Computed values

PET-MAD-S 1.6 (machine-learned potential) run on SiGe (P3m1, #156), (10-10) in-plane biaxial strain of +1% finished: lowest optical phonon at the zone centre (negative if imaginary) = 67.84 cm⁻¹